Relaxed structures from a DFT study of a neutral P atom on As's site in clean GaAs(001)-c(4×4)β, strained by −3.0% in its plane

They can include metastable forms and reference structures, such as a clean host or a free molecule. Learned potentials proposed many of the starting structures, and made any amorphous part.

A slab (As61Ga48H12P), relaxed in r2SCAN+rVV10 with the first 28 atoms held:
122
Lattice="10.9565 0 0 0 10.9565 0 0 0 32.5" pbc="T T F"
H 3.302 0.563 6
H 8.78 0.563 6
H 4.915 2.176 6
H 10.394 2.176 6
H 0.563 3.302 6
H 6.041 3.302 6
H 3.302 6.041 6
H 8.78 6.041 6
H 4.915 7.654 6
H 10.394 7.654 6
H 0.563 8.78 6
H 6.041 8.78 6
As 4.109 1.37 7.02
As 9.587 1.37 7.02
As 1.37 4.109 7.02
As 6.848 4.109 7.02
As 4.109 6.848 7.02
As 9.587 6.848 7.02
As 1.37 9.587 7.02
As 6.848 9.587 7.02
Ga 0 0 8.461
Ga 5.478 0 8.461
Ga 2.739 2.739 8.461
Ga 8.217 2.739 8.461
Ga 0 5.478 8.461
Ga 5.478 5.478 8.461
Ga 2.739 8.217 8.461
Ga 8.217 8.217 8.461
As 1.383 1.33 9.908
As 6.862 1.33 9.912
As 4.069 4.122 9.914
As 9.548 4.122 9.907
As 1.384 6.808 9.912
As 6.862 6.808 9.906
As 4.069 9.601 9.907
As 9.548 9.601 9.914
Ga 5.438 2.697 11.327
Ga 10.916 2.699 11.318
Ga 5.438 8.177 11.315
Ga 10.918 8.177 11.327
Ga 2.661 5.402 11.402
Ga 8.14 5.402 11.39
Ga 2.662 10.88 11.393
Ga 8.14 10.881 11.402
As 4.061 1.319 12.787
As 9.544 1.33 12.786
As 1.292 4.034 12.831
As 6.781 4.042 12.828
As 4.068 6.807 12.783
As 9.538 6.798 12.783
As 1.304 9.518 12.832
As 6.771 9.511 12.828
Ga 2.688 2.669 14.254
Ga 8.179 2.688 14.258
Ga 5.42 5.439 14.253
Ga 10.881 5.425 14.258
Ga 8.167 8.148 14.252
Ga 2.706 8.16 14.258
Ga 5.407 10.899 14.258
Ga 10.898 10.917 14.254
As 1.318 1.31 15.716
As 6.796 1.311 15.681
As 4.051 4.059 15.684
As 9.526 4.059 15.734
As 1.319 6.789 15.681
As 6.797 6.79 15.717
As 4.052 9.533 15.734
As 9.527 9.535 15.684
Ga 5.42 2.678 17.119
Ga 2.672 5.413 17.129
Ga 10.913 8.17 17.117
Ga 8.163 10.907 17.128
Ga 10.908 2.681 17.176
Ga 8.15 5.429 17.189
Ga 5.435 8.157 17.179
Ga 2.674 10.901 17.186
As 4.053 1.346 18.601
As 9.533 1.283 18.603
As 1.343 4.05 18.609
As 6.769 4.019 18.6
As 4.023 6.773 18.592
As 9.568 6.815 18.592
As 1.279 9.529 18.61
As 6.812 9.564 18.601
Ga 8.157 2.654 20.036
Ga 5.339 5.342 20.028
Ga 10.928 5.429 20.038
Ga 2.658 8.154 20.036
Ga 8.249 8.245 20.026
Ga 5.425 10.931 20.038
Ga 2.685 2.681 20.1
Ga 10.894 10.897 20.102
As 6.796 6.795 21.268
As 9.609 3.974 21.43
As 3.973 9.61 21.43
As 1.311 1.31 21.528
As 6.79 1.317 21.541
As 1.318 6.788 21.541
As 4.023 4.023 21.63
As 9.558 9.558 21.641
Ga 8.169 5.421 22.635
Ga 5.423 8.17 22.633
Ga 10.918 2.665 23.03
Ga 2.664 10.916 23.031
Ga 8.264 0.136 23.065
Ga 5.309 2.495 23.064
Ga 2.495 5.308 23.065
Ga 0.138 8.264 23.064
As 6.828 4.195 24.209
As 9.425 6.727 24.214
As 4.197 6.828 24.207
As 6.727 9.425 24.215
As 3.917 1.293 24.646
As 9.641 1.353 24.647
As 1.293 3.917 24.648
As 1.353 9.64 24.648
P 5.896 5.896 25.566
As 7.632 7.632 25.671
As 8.505 3.243 25.756
As 10.358 5.053 25.755
As 3.244 8.504 25.755
As 5.052 10.358 25.755

A slab (As61Ga48H12P), relaxed in r2SCAN+rVV10 with the first 28 atoms held:
122
Lattice="10.9565 0 0 0 10.9565 0 0 0 32.5" pbc="T T F"
H 3.302 0.563 6
H 8.78 0.563 6
H 4.915 2.176 6
H 10.394 2.176 6
H 0.563 3.302 6
H 6.041 3.302 6
H 3.302 6.041 6
H 8.78 6.041 6
H 4.915 7.654 6
H 10.394 7.654 6
H 0.563 8.78 6
H 6.041 8.78 6
As 4.109 1.37 7.02
As 9.587 1.37 7.02
As 1.37 4.109 7.02
As 6.848 4.109 7.02
As 4.109 6.848 7.02
As 9.587 6.848 7.02
As 1.37 9.587 7.02
As 6.848 9.587 7.02
Ga 0 0 8.461
Ga 5.478 0 8.461
Ga 2.739 2.739 8.461
Ga 8.217 2.739 8.461
Ga 0 5.478 8.461
Ga 5.478 5.478 8.461
Ga 2.739 8.217 8.461
Ga 8.217 8.217 8.461
As 1.383 1.33 9.908
As 6.862 1.33 9.912
As 4.069 4.122 9.914
As 9.548 4.122 9.907
As 1.384 6.808 9.912
As 6.862 6.809 9.906
As 4.069 9.601 9.907
As 9.548 9.601 9.914
Ga 5.439 2.697 11.327
Ga 10.916 2.699 11.318
Ga 5.438 8.177 11.315
Ga 10.918 8.177 11.327
Ga 2.661 5.402 11.402
Ga 8.141 5.402 11.39
Ga 2.663 10.88 11.393
Ga 8.14 10.882 11.402
As 4.061 1.318 12.786
As 9.544 1.331 12.786
As 1.292 4.035 12.832
As 6.782 4.041 12.828
As 4.068 6.808 12.783
As 9.538 6.798 12.783
As 1.304 9.518 12.831
As 6.771 9.511 12.828
Ga 2.688 2.669 14.254
Ga 8.18 2.688 14.26
Ga 5.42 5.437 14.251
Ga 10.88 5.425 14.259
Ga 8.167 8.149 14.251
Ga 2.706 8.161 14.259
Ga 5.407 10.899 14.259
Ga 10.898 10.917 14.253
As 1.319 1.31 15.715
As 6.796 1.312 15.682
As 4.052 4.058 15.684
As 9.527 4.06 15.737
As 1.318 6.789 15.682
As 6.797 6.789 15.713
As 4.052 9.534 15.736
As 9.527 9.535 15.684
Ga 5.419 2.678 17.12
Ga 2.673 5.414 17.128
Ga 10.912 8.17 17.118
Ga 8.164 10.907 17.127
Ga 10.912 2.68 17.177
Ga 8.148 5.431 17.189
Ga 5.436 8.154 17.177
Ga 2.673 10.902 17.187
As 4.052 1.347 18.603
As 9.534 1.282 18.602
As 1.349 4.05 18.61
As 6.767 4.021 18.6
As 4.023 6.771 18.592
As 9.563 6.819 18.593
As 1.28 9.527 18.612
As 6.813 9.561 18.598
Ga 8.16 2.658 20.032
Ga 5.335 5.34 20.032
Ga 10.927 5.431 20.029
Ga 2.661 8.154 20.037
Ga 8.246 8.248 20.034
Ga 5.423 10.922 20.032
Ga 2.693 2.687 20.107
Ga 10.893 10.894 20.103
As 6.787 6.798 21.272
As 9.611 3.98 21.423
As 3.977 9.605 21.435
As 1.314 1.309 21.523
As 6.791 1.311 21.523
As 1.316 6.788 21.534
As 4.029 4.027 21.649
As 9.558 9.56 21.65
Ga 8.168 5.429 22.628
Ga 5.417 8.161 22.653
Ga 10.916 2.661 23.017
Ga 2.666 10.919 23.029
Ga 8.254 0.144 23.063
Ga 5.328 2.483 23.061
Ga 2.479 5.311 23.07
Ga 0.143 8.26 23.064
As 6.89 4.139 24.202
As 9.432 6.722 24.213
As 4.157 6.84 24.221
As 6.729 9.429 24.22
As 3.924 1.294 24.642
As 9.607 1.397 24.649
As 1.283 3.904 24.647
As 1.338 9.659 24.643
P 8.524 3.247 25.632
As 10.287 4.98 25.736
As 5.899 5.864 25.689
As 7.705 7.694 25.69
As 3.223 8.526 25.759
As 5.051 10.361 25.76

A slab (As61Ga48H12P), relaxed in r2SCAN+rVV10 with the first 28 atoms held:
122
Lattice="10.9565 0 0 0 10.9565 0 0 0 32.5" pbc="T T F"
H 3.302 0.563 6
H 8.78 0.563 6
H 4.915 2.176 6
H 10.394 2.176 6
H 0.563 3.302 6
H 6.041 3.302 6
H 3.302 6.041 6
H 8.78 6.041 6
H 4.915 7.654 6
H 10.394 7.654 6
H 0.563 8.78 6
H 6.041 8.78 6
As 4.109 1.37 7.02
As 9.587 1.37 7.02
As 1.37 4.109 7.02
As 6.848 4.109 7.02
As 4.109 6.848 7.02
As 9.587 6.848 7.02
As 1.37 9.587 7.02
As 6.848 9.587 7.02
Ga 0 0 8.461
Ga 5.478 0 8.461
Ga 2.739 2.739 8.461
Ga 8.217 2.739 8.461
Ga 0 5.478 8.461
Ga 5.478 5.478 8.461
Ga 2.739 8.217 8.461
Ga 8.217 8.217 8.461
As 1.383 1.33 9.908
As 6.862 1.33 9.912
As 4.069 4.122 9.914
As 9.548 4.122 9.907
As 1.383 6.809 9.912
As 6.862 6.809 9.906
As 4.069 9.601 9.907
As 9.548 9.601 9.914
Ga 5.439 2.698 11.328
Ga 10.916 2.699 11.319
Ga 5.438 8.177 11.315
Ga 10.918 8.177 11.327
Ga 2.661 5.402 11.401
Ga 8.14 5.401 11.39
Ga 2.663 10.88 11.393
Ga 8.141 10.882 11.401
As 4.062 1.319 12.786
As 9.544 1.33 12.786
As 1.293 4.035 12.831
As 6.782 4.042 12.83
As 4.068 6.808 12.782
As 9.538 6.798 12.783
As 1.305 9.518 12.832
As 6.772 9.512 12.827
Ga 2.688 2.67 14.253
Ga 8.18 2.687 14.26
Ga 5.419 5.439 14.252
Ga 10.88 5.425 14.258
Ga 8.167 8.148 14.25
Ga 2.706 8.16 14.259
Ga 5.408 10.899 14.258
Ga 10.898 10.917 14.254
As 1.319 1.312 15.715
As 6.797 1.31 15.683
As 4.05 4.059 15.685
As 9.528 4.059 15.735
As 1.318 6.788 15.682
As 6.796 6.791 15.715
As 4.053 9.534 15.734
As 9.527 9.534 15.683
Ga 5.419 2.678 17.118
Ga 2.67 5.414 17.131
Ga 10.912 8.17 17.117
Ga 8.164 10.904 17.13
Ga 10.913 2.683 17.177
Ga 8.146 5.427 17.186
Ga 5.437 8.159 17.179
Ga 2.675 10.902 17.185
As 4.052 1.348 18.601
As 9.538 1.282 18.599
As 6.767 4.019 18.599
As 1.346 4.051 18.617
As 4.023 6.775 18.59
As 9.562 6.814 18.588
As 1.281 9.528 18.609
As 6.813 9.563 18.606
Ga 8.16 2.651 20.029
Ga 5.334 5.342 20.028
Ga 10.918 5.43 20.036
Ga 2.66 8.156 20.036
Ga 8.247 8.238 20.03
Ga 5.424 10.934 20.039
Ga 2.695 2.685 20.109
Ga 10.898 10.898 20.101
As 6.792 6.786 21.274
As 9.601 3.974 21.428
As 3.976 9.61 21.432
As 1.315 1.312 21.528
As 6.791 1.323 21.533
As 1.312 6.79 21.531
As 4.033 4.028 21.645
As 9.56 9.555 21.635
Ga 8.139 5.393 22.647
Ga 5.416 8.159 22.636
Ga 8.256 0.128 23.048
Ga 10.907 2.657 23.023
Ga 2.685 10.936 23.032
Ga 5.382 2.551 23.087
Ga 2.476 5.307 23.058
Ga 0.144 8.269 23.059
P 6.872 4.186 24.174
As 9.426 6.721 24.195
As 4.15 6.836 24.196
As 6.732 9.415 24.208
As 3.959 1.314 24.637
As 9.618 1.349 24.637
As 1.276 3.911 24.644
As 1.351 9.665 24.64
As 5.906 5.799 25.616
As 8.436 3.252 25.677
As 10.326 5.04 25.74
As 7.691 7.664 25.674
As 5.068 10.363 25.749
As 3.239 8.526 25.751

A slab (As61Ga48H12P), relaxed in r2SCAN+rVV10 with the first 28 atoms held:
122
Lattice="10.9565 0 0 0 10.9565 0 0 0 32.5" pbc="T T F"
H 3.302 0.563 6
H 8.78 0.563 6
H 4.915 2.176 6
H 10.394 2.176 6
H 0.563 3.302 6
H 6.041 3.302 6
H 3.302 6.041 6
H 8.78 6.041 6
H 4.915 7.654 6
H 10.394 7.654 6
H 0.563 8.78 6
H 6.041 8.78 6
As 4.109 1.37 7.02
As 9.587 1.37 7.02
As 1.37 4.109 7.02
As 6.848 4.109 7.02
As 4.109 6.848 7.02
As 9.587 6.848 7.02
As 1.37 9.587 7.02
As 6.848 9.587 7.02
Ga 0 0 8.461
Ga 5.478 0 8.461
Ga 2.739 2.739 8.461
Ga 8.217 2.739 8.461
Ga 0 5.478 8.461
Ga 5.478 5.478 8.461
Ga 2.739 8.217 8.461
Ga 8.217 8.217 8.461
As 1.383 1.33 9.908
As 6.862 1.33 9.912
As 4.069 4.122 9.914
As 9.548 4.122 9.907
As 1.383 6.809 9.912
As 6.862 6.809 9.906
As 4.069 9.601 9.907
As 9.548 9.601 9.914
Ga 5.438 2.697 11.327
Ga 10.916 2.699 11.319
Ga 5.438 8.177 11.315
Ga 10.918 8.177 11.327
Ga 2.661 5.402 11.402
Ga 8.141 5.402 11.39
Ga 2.663 10.88 11.393
Ga 8.141 10.882 11.402
As 4.062 1.318 12.787
As 9.544 1.33 12.786
As 1.293 4.035 12.831
As 6.782 4.042 12.828
As 4.067 6.808 12.783
As 9.538 6.798 12.783
As 1.304 9.519 12.832
As 6.772 9.512 12.827
Ga 2.688 2.669 14.254
Ga 8.179 2.687 14.259
Ga 5.419 5.438 14.251
Ga 10.881 5.425 14.259
Ga 8.166 8.148 14.251
Ga 2.706 8.161 14.259
Ga 5.408 10.898 14.259
Ga 10.899 10.917 14.254
As 1.318 1.312 15.717
As 6.798 1.311 15.682
As 4.051 4.058 15.684
As 9.526 4.06 15.734
As 1.318 6.79 15.682
As 6.796 6.789 15.714
As 4.053 9.533 15.735
As 9.527 9.535 15.684
Ga 5.422 2.679 17.118
Ga 2.671 5.413 17.127
Ga 10.911 8.17 17.118
Ga 8.165 10.906 17.129
Ga 10.909 2.683 17.177
Ga 8.148 5.43 17.188
Ga 5.435 8.153 17.179
Ga 2.677 10.903 17.186
As 9.534 1.284 18.604
As 4.055 1.351 18.602
As 6.769 4.02 18.601
As 1.341 4.057 18.611
As 4.026 6.764 18.593
As 9.563 6.815 18.593
As 1.281 9.528 18.607
As 6.813 9.559 18.599
Ga 8.159 2.658 20.037
Ga 5.339 5.336 20.037
Ga 10.92 5.431 20.042
Ga 2.658 8.147 20.029
Ga 8.244 8.24 20.032
Ga 5.428 10.928 20.031
Ga 2.69 2.695 20.098
Ga 10.899 10.898 20.099
As 6.792 6.788 21.282
As 9.606 3.976 21.44
As 3.976 9.601 21.416
As 1.315 1.322 21.517
As 6.791 1.315 21.531
As 1.313 6.793 21.538
As 9.56 9.559 21.633
As 4.022 4.027 21.651
Ga 5.419 8.168 22.642
Ga 8.153 5.41 22.655
Ga 10.926 2.666 23.032
Ga 2.678 10.928 23.004
Ga 8.269 0.138 23.054
Ga 5.305 2.472 23.064
Ga 2.485 5.324 23.075
Ga 0.14 8.275 23.062
As 6.835 4.145 24.225
As 9.425 6.735 24.212
As 4.143 6.878 24.221
As 6.732 9.443 24.2
P 3.96 1.229 24.508
As 9.664 1.331 24.641
As 1.333 9.699 24.63
As 1.295 3.92 24.656
As 5.872 5.898 25.694
As 7.693 7.712 25.689
As 3.231 8.593 25.747
As 5.031 10.472 25.681
As 8.529 3.218 25.757
As 10.357 5.056 25.756

A slab (As61Ga48H12P), relaxed in r2SCAN+rVV10 with the first 28 atoms held:
122
Lattice="10.9565 0 0 0 10.9565 0 0 0 32.5" pbc="T T F"
H 3.302 0.563 6
H 8.78 0.563 6
H 4.915 2.176 6
H 10.394 2.176 6
H 0.563 3.302 6
H 6.041 3.302 6
H 3.302 6.041 6
H 8.78 6.041 6
H 4.915 7.654 6
H 10.394 7.654 6
H 0.563 8.78 6
H 6.041 8.78 6
As 4.109 1.37 7.02
As 9.587 1.37 7.02
As 1.37 4.109 7.02
As 6.848 4.109 7.02
As 4.109 6.848 7.02
As 9.587 6.848 7.02
As 1.37 9.587 7.02
As 6.848 9.587 7.02
Ga 0 0 8.461
Ga 5.478 0 8.461
Ga 2.739 2.739 8.461
Ga 8.217 2.739 8.461
Ga 0 5.478 8.461
Ga 5.478 5.478 8.461
Ga 2.739 8.217 8.461
Ga 8.217 8.217 8.461
As 1.383 1.33 9.909
As 6.862 1.33 9.911
As 4.069 4.122 9.913
As 9.548 4.122 9.907
As 1.383 6.808 9.911
As 6.862 6.809 9.908
As 4.069 9.601 9.907
As 9.548 9.601 9.913
Ga 5.439 2.697 11.326
Ga 10.916 2.699 11.319
Ga 5.437 8.178 11.317
Ga 10.918 8.177 11.326
Ga 2.661 5.402 11.401
Ga 8.142 5.401 11.391
Ga 2.663 10.88 11.394
Ga 8.141 10.881 11.401
As 4.062 1.32 12.786
As 9.543 1.329 12.786
As 1.293 4.036 12.831
As 6.782 4.04 12.829
As 4.065 6.808 12.784
As 9.54 6.797 12.784
As 1.303 9.517 12.831
As 6.771 9.514 12.829
Ga 5.42 5.438 14.249
Ga 8.166 8.148 14.249
Ga 2.688 2.67 14.253
Ga 8.177 2.683 14.261
Ga 10.885 5.426 14.261
Ga 2.701 8.159 14.261
Ga 5.408 10.903 14.261
Ga 10.898 10.915 14.253
As 1.318 1.311 15.712
As 6.796 1.311 15.692
As 4.052 4.06 15.683
As 9.527 4.058 15.73
As 1.318 6.789 15.692
As 6.797 6.789 15.713
As 4.051 9.534 15.73
As 9.526 9.533 15.683
Ga 5.42 2.687 17.125
Ga 2.681 5.414 17.135
Ga 10.903 8.17 17.125
Ga 8.164 10.897 17.135
Ga 10.909 2.681 17.171
Ga 8.151 5.427 17.183
Ga 5.433 8.157 17.173
Ga 2.675 10.903 17.181
As 4.055 1.346 18.598
As 9.533 1.284 18.598
As 6.77 4.032 18.605
As 1.343 4.051 18.605
As 4.036 6.773 18.598
As 9.551 6.814 18.598
As 1.281 9.529 18.605
As 6.811 9.548 18.605
Ga 8.159 2.658 20.029
Ga 10.922 5.428 20.029
Ga 2.662 8.156 20.029
Ga 5.425 10.925 20.029
Ga 2.695 2.692 20.092
Ga 5.381 5.384 20.054
Ga 8.203 8.199 20.054
Ga 10.889 10.892 20.092
P 6.792 6.792 21.271
As 9.593 3.991 21.428
As 3.989 9.594 21.429
As 1.314 1.313 21.509
As 6.793 1.313 21.524
As 1.314 6.791 21.523
As 4.038 4.039 21.621
As 9.545 9.545 21.621
Ga 8.127 5.457 22.596
Ga 5.457 8.128 22.595
Ga 8.269 0.134 23.047
Ga 5.315 2.493 23.045
Ga 10.918 2.667 23.014
Ga 2.492 5.315 23.046
Ga 0.135 8.269 23.045
Ga 2.665 10.917 23.015
As 6.847 4.166 24.178
As 9.418 6.738 24.178
As 4.166 6.847 24.177
As 6.737 9.418 24.179
As 3.92 1.295 24.627
As 9.664 1.334 24.627
As 1.295 3.921 24.629
As 1.333 9.662 24.628
As 8.523 3.231 25.717
As 10.352 5.059 25.716
As 5.881 5.882 25.671
As 7.701 7.7 25.672
As 3.232 8.524 25.715
As 5.06 10.353 25.716

A slab (As61Ga48H12P), relaxed in r2SCAN+rVV10 with the first 28 atoms held:
122
Lattice="10.9565 0 0 0 10.9565 0 0 0 32.5" pbc="T T F"
H 3.302 0.563 6
H 8.78 0.563 6
H 4.915 2.176 6
H 10.394 2.176 6
H 0.563 3.302 6
H 6.041 3.302 6
H 3.302 6.041 6
H 8.78 6.041 6
H 4.915 7.654 6
H 10.394 7.654 6
H 0.563 8.78 6
H 6.041 8.78 6
As 4.109 1.37 7.02
As 9.587 1.37 7.02
As 1.37 4.109 7.02
As 6.848 4.109 7.02
As 4.109 6.848 7.02
As 9.587 6.848 7.02
As 1.37 9.587 7.02
As 6.848 9.587 7.02
Ga 0 0 8.461
Ga 5.478 0 8.461
Ga 2.739 2.739 8.461
Ga 8.217 2.739 8.461
Ga 0 5.478 8.461
Ga 5.478 5.478 8.461
Ga 2.739 8.217 8.461
Ga 8.217 8.217 8.461
As 1.383 1.33 9.908
As 6.862 1.33 9.912
As 4.069 4.122 9.915
As 9.548 4.122 9.907
As 1.383 6.808 9.912
As 6.862 6.809 9.906
As 4.069 9.601 9.907
As 9.548 9.601 9.914
Ga 5.439 2.696 11.329
Ga 10.916 2.699 11.318
Ga 5.438 8.177 11.315
Ga 10.918 8.177 11.327
Ga 2.66 5.402 11.403
Ga 8.141 5.402 11.389
Ga 2.663 10.88 11.392
Ga 8.141 10.882 11.402
As 4.061 1.317 12.788
As 9.544 1.331 12.786
As 1.291 4.035 12.832
As 6.783 4.041 12.829
As 4.067 6.809 12.783
As 9.538 6.797 12.783
As 1.305 9.518 12.831
As 6.771 9.511 12.827
Ga 5.419 5.437 14.25
Ga 8.166 8.147 14.249
Ga 2.688 2.67 14.253
Ga 8.182 2.688 14.261
Ga 10.878 5.424 14.261
Ga 2.706 8.163 14.26
Ga 5.405 10.896 14.261
Ga 10.899 10.917 14.253
As 1.319 1.312 15.714
As 6.796 1.311 15.68
As 4.051 4.058 15.683
As 9.526 4.059 15.742
As 1.318 6.788 15.68
As 6.796 6.788 15.713
As 4.052 9.533 15.742
As 9.527 9.534 15.681
Ga 5.422 2.678 17.117
Ga 2.672 5.415 17.127
Ga 10.911 8.169 17.114
Ga 8.163 10.905 17.123
Ga 10.916 2.681 17.18
Ga 8.141 5.429 17.193
Ga 5.436 8.147 17.183
Ga 2.676 10.91 17.19
As 9.531 1.284 18.596
As 4.055 1.358 18.607
As 6.756 4.022 18.608
As 1.355 4.051 18.615
As 4.026 6.758 18.6
As 9.564 6.815 18.588
As 1.281 9.527 18.603
As 6.812 9.56 18.596
Ga 8.157 2.657 20.027
Ga 10.926 5.429 20.029
Ga 2.661 8.154 20.027
Ga 8.24 8.236 20.023
Ga 5.426 10.929 20.029
Ga 2.721 2.718 20.124
Ga 5.305 5.307 20.062
Ga 10.896 10.898 20.088
As 6.781 6.78 21.266
As 9.608 3.976 21.424
As 3.975 9.608 21.425
As 1.321 1.32 21.502
As 6.784 1.324 21.525
As 1.326 6.782 21.525
P 4.023 4.024 21.609
As 9.556 9.556 21.627
Ga 8.166 5.422 22.633
Ga 5.423 8.166 22.632
Ga 5.277 2.535 22.999
Ga 10.926 2.657 23.011
Ga 2.534 5.276 23
Ga 0.144 8.261 23.049
Ga 2.655 10.924 23.012
Ga 8.262 0.142 23.05
As 6.843 4.157 24.19
As 9.435 6.733 24.199
As 4.157 6.843 24.189
As 6.733 9.434 24.2
As 3.908 1.32 24.606
As 9.669 1.329 24.627
As 1.32 3.908 24.608
As 1.329 9.667 24.628
As 8.532 3.223 25.724
As 10.38 5.043 25.72
As 5.887 5.887 25.673
As 7.703 7.702 25.679
As 3.224 8.533 25.723
As 5.045 10.381 25.72

A slab (As61Ga48H12P), relaxed in r2SCAN+rVV10 with the first 28 atoms held:
122
Lattice="10.9565 0 0 0 10.9565 0 0 0 32.5" pbc="T T F"
H 3.302 0.563 6
H 8.78 0.563 6
H 4.915 2.176 6
H 10.394 2.176 6
H 0.563 3.302 6
H 6.041 3.302 6
H 3.302 6.041 6
H 8.78 6.041 6
H 4.915 7.654 6
H 10.394 7.654 6
H 0.563 8.78 6
H 6.041 8.78 6
As 4.109 1.37 7.02
As 9.587 1.37 7.02
As 1.37 4.109 7.02
As 6.848 4.109 7.02
As 4.109 6.848 7.02
As 9.587 6.848 7.02
As 1.37 9.587 7.02
As 6.848 9.587 7.02
Ga 0 0 8.461
Ga 5.478 0 8.461
Ga 2.739 2.739 8.461
Ga 8.217 2.739 8.461
Ga 0 5.478 8.461
Ga 5.478 5.478 8.461
Ga 2.739 8.217 8.461
Ga 8.217 8.217 8.461
As 1.384 1.33 9.908
As 6.862 1.33 9.912
As 4.069 4.122 9.913
As 9.548 4.122 9.909
As 1.383 6.808 9.912
As 6.862 6.808 9.906
As 4.069 9.601 9.908
As 9.548 9.601 9.913
Ga 5.439 2.697 11.327
Ga 10.917 2.698 11.32
Ga 5.439 8.177 11.316
Ga 10.918 8.177 11.327
Ga 2.661 5.401 11.4
Ga 8.14 5.403 11.392
Ga 2.662 10.881 11.394
Ga 8.141 10.882 11.401
As 4.061 1.32 12.787
As 9.545 1.328 12.787
As 1.294 4.034 12.832
As 6.78 4.042 12.829
As 4.067 6.806 12.782
As 9.538 6.8 12.785
As 1.303 9.518 12.831
As 6.773 9.512 12.827
Ga 2.69 2.671 14.257
Ga 8.18 2.687 14.257
Ga 5.415 5.437 14.254
Ga 10.88 5.424 14.257
Ga 2.705 8.16 14.256
Ga 8.167 8.152 14.254
Ga 5.407 10.899 14.257
Ga 10.897 10.913 14.256
As 1.318 1.31 15.713
As 6.798 1.311 15.68
As 4.05 4.059 15.694
As 9.527 4.059 15.732
As 1.318 6.787 15.68
As 6.796 6.789 15.712
As 4.053 9.533 15.73
As 9.526 9.535 15.694
Ga 5.428 2.677 17.121
Ga 2.664 5.416 17.136
Ga 10.913 8.162 17.121
Ga 8.161 10.913 17.136
Ga 10.91 2.68 17.173
Ga 8.148 5.43 17.184
Ga 5.435 8.155 17.175
Ga 2.676 10.901 17.18
As 4.057 1.345 18.595
As 9.533 1.295 18.609
As 6.779 4.019 18.603
As 1.333 4.051 18.616
As 4.025 6.773 18.591
As 9.565 6.804 18.596
As 1.282 9.527 18.603
As 6.811 9.559 18.599
Ga 5.343 5.342 20.024
Ga 2.656 8.153 20.032
Ga 8.245 8.238 20.024
Ga 5.427 10.93 20.033
Ga 2.693 2.685 20.09
Ga 8.191 2.69 20.059
Ga 10.891 5.396 20.059
Ga 10.896 10.894 20.09
As 6.803 6.781 21.275
P 9.586 3.998 21.402
As 3.97 9.613 21.433
As 1.304 1.323 21.506
As 6.803 1.322 21.522
As 1.305 6.781 21.521
As 4.03 4.025 21.628
As 9.559 9.554 21.628
Ga 8.199 5.385 22.607
Ga 5.423 8.163 22.633
Ga 10.869 2.717 22.932
Ga 8.265 0.133 23.047
Ga 2.493 5.319 23.047
Ga 2.648 10.935 23.029
Ga 5.32 2.485 23.05
Ga 0.143 8.264 23.051
As 6.87 4.14 24.186
As 9.444 6.714 24.186
As 4.156 6.849 24.199
As 6.735 9.428 24.201
As 3.922 1.298 24.639
As 9.686 1.356 24.58
As 1.272 3.899 24.582
As 1.329 9.661 24.64
As 8.541 3.21 25.734
As 10.373 5.041 25.734
As 5.897 5.869 25.658
As 7.713 7.684 25.659
As 3.227 8.528 25.742
As 5.056 10.358 25.743
